Computed values

At the PBEsol level, In3VNi2Se6 (P-62m) (remark: doubtful: the cell and its end members may not have kept one structure) shows an energy of mixing from InVSe2 and InNiSe2 in the P-6m2 structure of 38.87 meV/atom.